Simulation summary

crystal; space group; system; theory; remark; result
CrB-type ScSi; #63; -; MS1; -; density of states within about 0.4 eV of the Fermi level 0.482 states/eV per atom
hexagonal Ta2Mo5C3N4; #187; carbon-site boron (next to 3 Mo and 3 Ta), 16.7% B; HSE06 hybrid DFT; -; density of states within about 0.4 eV of the Fermi level 0.351 states/eV per atom
tetragonal Ca2RhPt3Ga4; #115; neutral carbon at an interstitial site, 30-atom cell; GAM; -; density of states within about 0.4 eV of the Fermi level 0.468 states/eV per atom
cubic Ir8Al7Co; #227; far pair; r2SCAN+rVV10; -; "density of states within about 0.4 eV of the Fermi level 0.173 states/eV per atom; spin polarisation near the Fermi level -0.04 %; net spin moment of the cell 4.88 μB; largest spin moment on one atom 2.035 μB"
TaV2 Laves phase; #227; vanadium-site manganese, 1 in 16; AM05; -; density of states within about 0.4 eV of the Fermi level 1.197 states/eV per atom
orthorhombic MgW2O6; #31; magnesium-site strontium, 1 in 4; r2SCAN+SOC; -; density of states within about 0.4 eV of the Fermi level 0.272 states/eV per atom
Y2Mo2O7; I41/amd; -; HSE06 hybrid DFT; doubtful: the cells may be in different spin or electronic states, so their differences needn't come from the stated change; "density of states within about 0.4 eV of the Fermi level 0.136 states/eV per atom; spin polarisation near the Fermi level 100 %"
rhombohedral SrMg4AgZn2; #166; -; r2SCAN+SOC; -; density of states within about 0.4 eV of the Fermi level 0.397 states/eV per atom
tetragonal Pt4GaSi; #123; neutral silicon-on-platinum antisite, 24-atom cell; r2SCAN meta-GGA; -; density of states within about 0.4 eV of the Fermi level 0.334 states/eV per atom
Pd3AgSe6; R3; neutral Se-on-Pd antisite (site 2 of 3), 40-atom cell; LAK; -; density of states within about 0.4 eV of the Fermi level 0.443 states/eV per atom
cubic CaIrP; #198; -; DFT (PBEsol); -; "density of states within about 0.4 eV of the Fermi level 0.252 states/eV per atom; shear modulus (Hill average) 25.96 GPa; Young's modulus (Hill average) 72.27 GPa; elastic constant C11 128.8 GPa; elastic constant C12 102.7 GPa; elastic constant C44 40.99 GPa"
Rh7Ni; Fm-3m; -; DFT (PBEsol); -; "density of states within about 0.4 eV of the Fermi level 1.420 states/eV per atom; spin polarisation near the Fermi level -1.72 %; largest spin moment on one atom 0.781 μB"